At the rev-vdW-DF2 level, Ru(acac)2(CO)2 adsorbed on Ru(0001) precovered with 7.5 H per nm² (1.59 nm² cell, acac: acetylacetonate) shows a length of the longest Ru-C bond within the adsorbed species of 2.08 Å. At the one-shot HSE06 on r²SCAN+rVV10 orbitals and geometries level, a vacuum-separated Hf0.5Zr0.5O2 (-111) slab containing 6 cation layers and constructed from the monoclinic structure (space group P21/c) (Hf and Zr in alternate planes, bare, doped with 1 Ge for Hf per 44 Å² cell, dopants in the middle layers) (remark: not checked against measurements; the k-mesh can miss a band edge) shows an ionization energy averaged over both surfaces of 7.58 eV, an electron affinity referenced to the mean vacuum level of the two surfaces of 2.74 eV and a calculated E_gap (counting any surface states) of 4.85 eV. According to r²SCAN+rVV10, a C atom (in C4H10Ga; bonded to 3 H and C; one of 2 alike) of reacted GaEt3 (split into C4H10Ga (on Co and Si) and C2H5 (on Si)) on bare CoSi2(111), ending in a Si-Co-Si trilayer (coverage 0.91 per nm²) (remark: other products may be lower) has a C-H bond distance of 1.09 Å, a bond length d(C-C) of 1.53 Å and a height z (z = 0 at the top heavy atom of the adsorbate-free surface) of 3.5 Å. According to r²SCAN+rVV10//rev-vdW-DF2, Mo(NH2)(CO)2* → Mo(NH)(CO)2* + H* on the Mo/N-terminated β-Mo2N(001) surface (remark: the same calculation in rev-vdW-DF2 missed its lab check; the surface itself rearranges) has an activation barrier relative to the adsorbed reactant of 1.97 eV. At the rev-vdW-DF2 level, the elementary step Ta(NH)I2* → TaNI2* + H* on the N-terminated (10-11) surface of ε-phase TaN (remark: this method puts whole depositions too far uphill) shows an energy change of the surface reaction, each species adsorbed on its own of -0.64 eV. At the r²SCAN+rVV10 level, a C atom (bonded to 3 H and C) of intact adsorbed Pt(MeCp)Me3 on clean (100) surface of silicon with p(2×2) ordering of buckled dimers (0.85 nm⁻² coverage) (remark: partly dissociated, with a bond stretched by over 18%; at best metastable, as a reacted form is lower) shows a C-H bond distance of 1.09 Å, a bond length d(C-C) of 1.49 Å and a height z (z = 0 at the top heavy atom of the adsorbate-free surface) of 3.6 Å. According to HSE06 ΔSCF on r²SCAN+rVV10 geometries, an N atom (in BCl2H5HfN3; bonded to 2 H and Hf) of the adsorbed product of the step Hf-N-H* + BCl3 → Hf-N-BCl2* + HCl (earlier: HfCl4 binds at N-H and loses Cl as HCl, then NH3 replaces the grafted group's Cl with NH2, releasing HCl (three times)) on β-Si3N4(0001) with 6.0 NH2 and 6.0 NH per nm² (coverage 0.67 per nm²) (remark: not checked against measurements; the product may have lower forms) has a ΔBE(N 1s) vs. gas-phase NH3 (reference N bonded to 3 H) of -4.69 eV. At the rev-vdW-DF2 with HSE06 band edges level, the Co_i defect in ordered Ge0.25Si0.75 (space group No. 115) (ordered alloy, chemical potentials referenced to the elemental phases) (remark: a lower state may be missing; not checked against measurements) shows a formation energy for EF in the middle of the band gap of 1.58 eV and a most stable charge state with the Fermi level at midgap of 0.00 e.